Computed values

LDA run on AgHg2InSeS3 (Cm) (remark: doubtful: it includes the strain energy of another functional's geometry) finished: mixing energy relative to AgHg2InS4 and AgHg2InSe4 in the I-42m structure = 1.423 meV per atom